At the PBEsol ΔSCF on r²SCAN+rVV10 geometries level, a surface Hf atom (bonded to 6 O, and to N of the adsorbate; 1.8 Å below the adsorbate-free surface's top heavy atom) beside intact adsorbed NMe3 on hydroxylated monoclinic HfO2(-111), with 2.3 terminal OH and 2.3 bridging OH per nm² (coverage 0.76 per nm²) (remark: its lab check passed, but had no case like this; its calibration, in a metal, may not carry over; less sure for a transition metal in a compound) shows a core-level Hf 4f7/2 binding energy (from the vacuum level of the adsorbate-free surface, calibrated to one measured line) of 20.84 eV.